Calculated properties

We ran rev-vdW-DF2 on the reaction SiH2I2* → SiHI2* + H* on Si-terminated Mo3Si(110) precovered with 8.9 Si per nm² (1.35 nm² cell) (remark: DFT didn't follow the whole path) and found that its Si–H distance in the transition state, breaking bond is 1.56 Å, its magnitude of the imaginary frequency at the transition state in the rigid-slab approximation is 27 1/cm, its transition-state net Bader charge of the adsorbate is -0.05 e and its ZPVE correction to the forward barrier height is -0.04 eV. When hydrogen transfer from SiHN(CH<sub>3</sub>)<sub>2</sub>* to the Sc/Si-terminated ScSi(010) surface (c < a < b axis convention) to give SiN(CH<sub>3</sub>)<sub>2</sub>* and H* is calculated with rev-vdW-DF2, the Si–H distance in the transition state, breaking bond is 2.38 Å, the magnitude of the imaginary frequency at the transition state in the rigid-slab approximation is 88 1/cm, the transition-state net Bader charge of the adsorbate is -1.20 e and the ZPVE correction to the forward barrier height is -0.09 eV. We ran rev-vdW-DF2 on SiH<sub>4</sub>* → SiH<sub>3</sub>* + H* on Co/Si-terminated CoSi(100) with 3.4 preadsorbed CH<sub>2</sub>CHCH<sub>2</sub> per nm² (in-plane cell area 1.17 nm²) (remark: the layer rearranges into a higher form than its reference, and a lower one may exist) and found that its Si–H distance in the transition state, breaking bond is 2.44 Å, its magnitude of the imaginary frequency at the transition state in the rigid-slab approximation is 370 1/cm, its transition-state net Bader charge of the adsorbate is -0.20 e and its ZPVE correction to the forward barrier height is -0.06 eV. When the reaction SiH2I2* → SiHI2* + H* on Si-terminated NbSi2(10-12) precovered with 5.2 I per nm² (1.53 nm² cell) is calculated with rev-vdW-DF2 (remark: the surface itself rearranges), the Si–H distance in the transition state, breaking bond is 1.58 Å, the magnitude of the imaginary frequency at the transition state in the rigid-slab approximation is 85 1/cm, the transition-state net Bader charge of the adsorbate is -0.25 e and the ZPVE correction to the forward barrier height is -0.07 eV. When SiH<sub>3</sub>CH<sub>3</sub>* → SiH<sub>2</sub>CH<sub>3</sub>* + H* on CoSi<sub>2</sub>(111), Si-terminated, 0.7 iPr-DAD nm⁻² precoverage (1.49 nm² cell, iPr-dad: 1,4-diisopropyl-1,4-diazabutadiene) is calculated with rev-vdW-DF2 (remark: DFT didn't follow the whole path; an earlier saddle may be higher), the Si–H distance in the transition state, breaking bond is 1.95 Å, the magnitude of the imaginary frequency at the transition state in the rigid-slab approximation is 254 1/cm, the transition-state net Bader charge of the adsorbate is -0.06 e and the ZPVE correction to the forward barrier height is -0.04 eV. We ran rev-vdW-DF2 on SiH<sub>3</sub>CH<sub>3</sub>* → SiH<sub>2</sub>CH<sub>3</sub>* + H* on Ni/Si-terminated NiSi(111) with 1.9 Cp/nm² preadsorbed (in-plane cell area 1.54 nm²) and found that its Si–H distance in the transition state, breaking bond is 1.67 Å, its magnitude of the imaginary frequency at the transition state in the rigid-slab approximation is 162 1/cm, its transition-state net Bader charge of the adsorbate is -0.15 e and its ZPVE correction to the forward barrier height is -0.09 eV. We ran rev-vdW-DF2 on the reaction Si2H6* → SiH3SiH2* + H* on Si-terminated PtSi(011) (axes b < a < c) precovered with 4.4 PF3 per nm² (in-plane cell area 1.58 nm²) (remark: the layer has a lower arrangement that the search missed; the barrier may be too high, as the path starts above the reactants' lowest state; counts from the reactant's rearranged layer; the top may be too high, as its layer is in a higher form than the reactant's; the search may have missed a lower arrangement of the layer) and found that its Si–H distance in the transition state, breaking bond is 1.75 Å, its magnitude of the imaginary frequency at the transition state in the rigid-slab approximation is 279 1/cm, its transition-state net Bader charge of the adsorbate is -0.19 e and its ZPVE correction to the forward barrier height is -0.06 eV.